DFT results

Crystal  Theory  Remark  Activation barrier from the adsorbed reactant [eV]
decomposition of adsorbed CCC to adsorbed C2 and adsorbed atomic carbon on Al/Rh-terminated RhAl(110)  r2SCAN+rVV10//rev-vdW-DF2  the same calculation in rev-vdW-DF2 missed its lab check  1.38
the reaction Mo(CH3C(CH2)(CH3)N)((CH3)3CN)(N(CH3)2)2* → Mo((CH3)3CN)(N(CH3)2)2* + CH3C(CH2)(CH3)N* on Si-terminated tetragonal MoSi2(112)  optB88-vdW//rev-vdW-DF2  the same calculation in rev-vdW-DF2 missed its lab check; the barrier may be far too high, as the path may not begin at the reactant's lowest pose  1.49
bond scission of adsorbed CH3CH(CH2)OH that gives CH2CH(CH2)OH* and H* on iridium (111)  rev-vdW-DF2  this method missed its lab check  0.57
decomposition step of surface-bound cyclic CH2CH2CH2CH2CH2CH2CHCH to cyclic CH2CH2CH2CHCH2CH2CHCH plus adsorbed H on Cu(111)  RPBE//rev-vdW-DF2  the reactant is unbound in this method, so this means little  1.93